r²SCAN gives Ge1 O4 Th1 (#88) a formation energy from the elements of -3.0 eV atom⁻¹.